SiH2(CH3)2* → SiH2CH3* + CH3* on Ru(0001) by harmonic transition-state theory on rev-vdW-DF2 (remark: this method missed its lab check on barriers; a bond is so stretched that an adsorbate may be little more than its pieces; it probably has a faster way to split; only an estimate, as no saddle converged; a reactant or product has no intact minimum) → log10 of the reverse reaction rate per site in s⁻¹ at unit coverages and 300 °C 4.1